Computed values

Experimentally, unstrained TiO2 (rutile, P42/mnm) has a highest zone-centre phonon of 826 cm⁻¹ (single crystal, B2g mode). PET-OMat-S (machine-learned potential) predicts that titanium dioxide (TiO2) (space group P4_2/mnm, no. 136) (constrained to the SnO2 lattice) (remark: without LO-TO splitting) has a maximum zone-center phonon frequency (no LO-TO splitting) of 602 cm^-1. WC gives Rb3BrI2 (space group P-3m1, no. 164) (remark: without LO-TO splitting) a maximum zone-center phonon frequency (no LO-TO splitting) of 100 cm^-1. r2SCAN meta-GGA predicts that Ca2TiZrO6 (space group P4/mmm) (remark: without LO-TO splitting) has a maximum zone-center phonon frequency (no LO-TO splitting) of 870 cm^-1. SevenNet-0 (machine-learned potential) predicts that Co2FeMg (space group Fm-3m, no. 225) (remark: without LO-TO splitting) has a maximum zone-center phonon frequency (no LO-TO splitting) of 352 cm^-1.